First-principles data

According to r2SCAN+rVV10, TlErTe2 (thallium erbium telluride) (space group R-3m, no. 166) has a mean phonon frequency (Tl) of 44 cm-1, a mean phonon frequency (Er) of 92 cm-1 and a mean phonon frequency (Te) of 97 cm-1.
According to r2SCAN+rVV10, (C4H8N10)Cl2·2H2O (space group P-1, no. 2) has a mean phonon frequency (C) of 938 cm-1, a mean phonon frequency (H) of 1651 cm-1, a mean phonon frequency (O) of 353 cm-1, a mean phonon frequency (N) of 734 cm-1 and a mean phonon frequency (Cl) of 134 cm-1.